Crystal	Symmetry	Case	Theory	Remark	Substitutional energy [eV]
1T-HfS2	-	Zn_Hf, 1 out of 9	DFT (LDA)	doubtful: it includes the strain energy of another functional's geometry	5.6
CrB-type YSi	Cmcm, no. 63	As_Si, 1 out of 16	DFT-r2SCAN	-	-0.6
IrLaSr	P2_1/m, no. 11	Au_Ir, 1 out of 8	MACE-MPA-0 (machine-learned potential)	-	-0.3
A15 IrCr3	-	Pb_Ir, 1 out of 8	DFT-PBEsol	-	2.8
Pt2Zr2Se7Te	P3m1, no. 156	Sc_Zr (site 1 of 2), 1 out of 6	rev-vdW-DF2	-	-0.3
NbRh	Pmma	Cu substituting for Rh (site 1 of 2), 1 in 12	rev-vdW-DF2	doubtful: it includes the strain energy of another functional's geometry	1.0
AlGaNiRu	Pmmm, no. 47	Sn_Al, 1 out of 8	PET-OMat-S (machine-learned potential)	-	1.9
NbHfTe4	P-3m1, no. 164	Bi_Nb, 1 out of 4	MACE-MPA-0 (machine-learned potential)	doubtful: it includes the strain energy of another functional's geometry	1.5
Mo5B2P	Fmmm, no. 69	Se_P, 1 out of 4	r²SCAN+SOC	doubtful: it includes the strain energy of another functional's geometry	2.4
SiSSe	P-1	O substituting for S, 1 in 12	r²SCAN+rVV10	doubtful: it includes the strain energy of another functional's geometry	-2.4
η-Ti3N2	R-3m, no. 166	C_N, 1 out of 14	DFT-PBEsol	-	1.9
PtCoGe2	P2_1/m, no. 11	Au_Co, 1 out of 8	DFT-PBEsol	-	1.2
Zn2SiO4 phase II	-	Ge_Zn, 1 out of 8	DFT-r2SCAN	-	2.7
Ga3InMg4Ba2	P-4m2, no. 115	Zn_Mg (site 2 of 3), 1 out of 16	PET-OMAD-S (machine-learned potential)	-	0.0
Al2GaTe3	C2/m, no. 12	Cd_Al (next to 1 Al and 3 Te), 1 out of 12	HSE06+D3(BJ)	doubtful: it includes the strain energy of another functional's geometry	0.9
Heusler GaCu2Sc	Fm-3m, no. 225	W_Sc, 1 out of 8	DFT-HSE06	-	3.1
Ti2Hf2GeSi7	C2, no. 5	Al_Ge, 1 out of 4	DFT-r2SCAN	-	0.1
Ga3NbTi4	I4/mmm, no. 139	Ge_Ga (14-fold site), 1 out of 12	PET-MAD-S 1.6 (machine-learned potential)	doubtful: it relaxed to a cell whose proportions differ from the given one's by over 8%	-0.3
Zr2Al4C5	R-3m, no. 166	Cl_C (next to 3 Al and 3 Zr), 1 out of 20	r²SCAN+D3(BJ)	-	-0.2
chalcopyrite AgInS2	I-42d	Pb substituting for In, 1 in 8	r²SCAN+rVV10	-	1.6
Ag5Sc	P4/mmm, no. 123	Zn_Ag (next to 9 Ag and 1 Sc), 1 out of 20	DFT-r2SCAN	-	-0.1
IrTiSr	P4/nmm, no. 129	vanadium substituting for titanium, 1 out of 8	DFT (LDA)	doubtful: it includes the strain energy of another functional's geometry	0.8
Ag6InAl	P4/mmm	Pb substituting for Ag (next to 8 Ag, 2 Al and 2 In), 1 in 24	DFT-PBEsol	-	0.9
Ta2WMoS8	P3m1	Sb substituting for Ta (site 1 of 2), 1 in 6	SevenNet-l3i5 (machine-learned potential)	doubtful: it includes the strain energy of another functional's geometry	4.0